r2SCAN+rVV10 gives the (011) surface of La3Nd2Sn4 (space group P21/c) a work function of 3.61 eV. r2SCAN+rVV10 predicts that K2NiF4-type Rb2ZnF4 (space group I4/mmm) has a shear modulus μ of 19.9 GPa and an elastic modulus (E) of 52.9 GPa. r2SCAN+rVV10 gives Ba2MgBr6 (space group P21/c) a mean atomic volume of 32.0 Å³ per atom. r2SCANh predicts that hexagonal Ti₄ZnN₃ (space group P6₃/mmc, #194) has a D_calc of 5.57 g/cm3 and an energy relative to the most stable decomposition products of 25 meV/atom. r2SCAN+rVV10 gives SrZrGeO5 (space group C2/c) a D_calc of 4.93 g/cm3, an energy relative to the most stable decomposition products of -2 meV/atom and a cohesive energy Ec of 6.31 eV atom⁻¹. DFT (r2SCAN) predicts that the (010) surface of Ca2InTaO6 (space group P21/c) has a surface energy γ of 1.41 J m⁻². DD-r2SCANH with spin-orbit coupling predicts that orthorhombic CaGaO₄B (space group Ccc2, #37) has a smallest vertical gap relative to the band gap Eg, both from DD-r2SCANH of 0.06 eV. DFT (r2SCAN) gives monoclinic IrCa₂K₂O₆ (space group C2/m, #12) a shear modulus μ of 33 GPa and an elastic modulus (E) of 84 GPa. DFT (r2SCAN) gives orthorhombic AlNi₄Y (space group Cmmm, #65) an average formation energy E_f for a vacancy set of 1.70 eV. r2SCAN+rVV10 predicts that Heusler ZnCo₂Ge has a shear modulus μ of 88 GPa and an elastic modulus (E) of 230 GPa. DFT (r2SCAN) gives tetragonal Al₅Fe (space group I4/mcm, #140) an incompressibility of 96 GPa. hybrid DFT (HSE06) predicts that monoclinic HfCu₂K₂Se₄ (space group C2/m, #12) has a calculated smallest direct gap of 0.66 eV and a calculated Eg^SOC of 0.65 eV.